{"compound": "Sr₃ErRhO₆", "space_group": "R-3c, #167", "method": "r2SCAN+rVV10", "formation energy per atom [eV atom⁻¹]": -2.92}
{"compound": "TaW₂C₂", "space_group": "R-3m, #166", "method": "r²SCAN", "formation energy per atom [eV atom⁻¹]": -0.23}
{"compound": "CuGeAsTe", "space_group": "R3m, #160", "method": "HSE06+D3", "formation energy per atom [eV atom⁻¹]": -0.01}
{"compound": "Y₂ScN₃", "space_group": "Immm, #71", "method": "HSE06", "formation energy per atom [eV atom⁻¹]": -1.84}
{"compound": "CaAlO(BO₃)", "space_group": "Ccc2, #37", "method": "r²SCAN", "formation energy per atom [eV atom⁻¹]": -3.15}
{"compound": "Y₃GeN₂", "space_group": "P6₃/mmc, #194", "method": "r2SCAN+D4", "formation energy per atom [eV atom⁻¹]": -1.58}
{"compound": "NbOF₃", "space_group": "P2₁2₁2₁, #19", "method": "r2SCAN+D4", "formation energy per atom [eV atom⁻¹]": -3.28}
{"compound": "Ir3Zn5", "space_group": "Cmmm", "method": "r²SCAN", "formation energy per atom [eV atom⁻¹]": -0.23}
{"compound": "ScHfGaGe₃", "space_group": "Amm2, #38", "method": "r²SCAN", "formation energy per atom [eV atom⁻¹]": -0.54}
{"compound": "ZnTaO₃", "space_group": "P-31m, #162", "method": "HSEsol", "formation energy per atom [eV atom⁻¹]": -2.32}
{"compound": "SrFe₂(SeO₃)₄", "space_group": "P2/m, #10", "method": "r2SCAN+U", "formation energy per atom [eV atom⁻¹]": -1.45}
{"compound": "LaCoGe₃", "space_group": "I4mm, #107", "method": "r²SCAN", "formation energy per atom [eV atom⁻¹]": -0.56}
{"compound": "α-GaPO4", "space_group": "P3121", "method": "r2SCAN+rVV10", "formation energy per atom [eV atom⁻¹]": -2.35, "expt.": "formation enthalpy -1413 kJ/mol, or -2.441 eV/atom (trigonal)"}
{"compound": "AgCuZnSnSe₄", "space_group": "I-4, #82", "method": "HSE06", "formation energy per atom [eV atom⁻¹]": -0.49}
{"compound": "CaTh₄As₅", "space_group": "Immm, #71", "method": "r²SCAN", "formation energy per atom [eV atom⁻¹]": -1.61}
{"compound": "Ti₂VO₄", "space_group": "C2/m, #12", "method": "r2SCAN+U", "formation energy per atom [eV atom⁻¹]": -2.84}
{"compound": "BaPb(BO₃)₂", "space_group": "R-3, #148", "method": "r²SCAN", "formation energy per atom [eV atom⁻¹]": -2.32}
{"compound": "La2SnO5", "space_group": "C2/c", "method": "r2SCAN+rVV10", "formation energy per atom [eV atom⁻¹]": -2.98}
{"compound": "YInTe2", "space_group": "R-3m", "method": "r2SCAN+rVV10", "formation energy per atom [eV atom⁻¹]": -1.14}
{"compound": "TiMoTc₂", "space_group": "Fm-3m, #225", "method": "r²SCAN", "formation energy per atom [eV atom⁻¹]": -0.40}
{"compound": "SrMgMn(PO₄)₂", "space_group": "P-1, #2", "method": "r2SCAN+U", "formation energy per atom [eV atom⁻¹]": -2.87}
{"compound": "Mg2SiSe4", "space_group": "Pnma", "method": "r²SCAN", "formation energy per atom [eV atom⁻¹]": -1.08}
{"compound": "skutterudite Ge₃Ir₂Se₃", "method": "r²SCAN", "formation energy per atom [eV atom⁻¹]": -0.52}
{"compound": "Cs3BAs2", "space_group": "C2/c", "method": "HSE06", "formation energy per atom [eV atom⁻¹]": -0.42}
{"compound": "SrCoGa₄", "space_group": "Pmma, #51", "method": "r²SCAN", "formation energy per atom [eV atom⁻¹]": -0.35}
{"compound": "MnP-type RhAs", "method": "r2SCAN+rVV10", "formation energy per atom [eV atom⁻¹]": -0.54}
{"compound": "Nb₃Se₂S₄", "space_group": "C2/m, #12", "method": "r2SCAN+rVV10", "formation energy per atom [eV atom⁻¹]": -1.11}
{"compound": "Al₂Te₂Se", "space_group": "Cc, #9", "method": "r2SCAN+rVV10", "formation energy per atom [eV atom⁻¹]": -0.67}
{"compound": "Zn₃CrO₆", "space_group": "P-1, #2", "method": "r2SCAN+rVV10", "formation energy per atom [eV atom⁻¹]": -1.70}
{"compound": "Li₂CN₂", "space_group": "I4/mmm, #139", "method": "r²SCAN", "formation energy per atom [eV atom⁻¹]": -0.77}
{"compound": "VSiO₃", "space_group": "C2/c, #15", "method": "r2SCAN+rVV10", "formation energy per atom [eV atom⁻¹]": -2.76}
{"compound": "LiCuAl₂Te₄", "space_group": "I-4, #82", "method": "r2SCAN+rVV10", "formation energy per atom [eV atom⁻¹]": -0.60}